compound & theory & remark & result \\
\hline
Pm-3m TmAu(111) on C2/m In2Ge2O7(010) & r2SCAN+rVV10 & this method failed a lab check: work of separation & work of separation W$_{sep}$ 3.08 J/m^2 \\
tetragonal Cu$_{2}$HgSiTe$_{4}$(110)/rhombohedral RbTbSe$_{2}$(10$\bar{1}$4) stack & r2SCAN+rVV10 with HSE06 band edges & 4f levels left out & E$_{v}$(Cu$_{2}$HgSiTe$_{4}$) - E$_{v}$(RbTbSe$_{2}$) 0.57 eV; E$_{c}$(Cu$_{2}$HgSiTe$_{4}$) - E$_{c}$(RbTbSe$_{2}$) -1.28 eV \\
GaSe(0001) (P6$_{3}$/mmc)/rhombohedral MgAl$_{2}$Se$_{4}$(0001) & r2SCAN+rVV10 & - & work of separation W$_{sep}$ 0.24 J/m^2; closest atomic contact across the interface 3.93 angstrom; interfacial dipole shift 0.02 eV \\
B$_{2}$O$_{3}$(01$\bar{1}$1) with a Pt(111) overlayer & r2SCAN+rVV10 & this method failed a lab check: a work of adhesion's change between two substrates & work of separation W$_{sep}$ 0.40 J/m^2; adhesion work (no more than twice the surface energy of the metal) 0.40 J/m^2; Young–Dupré contact angle 144 ° \\